Computed values

Calculations on Te substituting for As in a sheet of AsP3 (1 in 12) with r2SCAN yield a net spin moment of the cell of 1 μB and a largest spin moment on one atom of 0.335 μB.